First-principles data

HSE06 gives a (110)-oriented surface of RhTiAs in #216 (6.2 Å thick) a calculated electronic band gap of 0.29 eV.
vdW-DF-cx gives a (001)-oriented surface of ZnPd₄Ti₄ in #139 (5.7 Å thick) a mean density of states in a window of roughly ±0.2 eV centred on EF of 1.265 states/eV per atom.
r2SCAN gives V₅TaC₆ in #12 a mean density of states in a window of roughly ±0.4 eV centred on EF of 0.534 states/eV per atom.
r2SCAN gives YCaPTe in #160 an elastic stiffness constant C44 of 44.91 GPa, a ν (Hill average) of 0.219, an aggregate compressional wave velocity VP of 5.102 km s⁻¹, a polycrystalline shear wave velocity of 3.059 km s⁻¹ and a ΘD (elastic) of 334.2 K.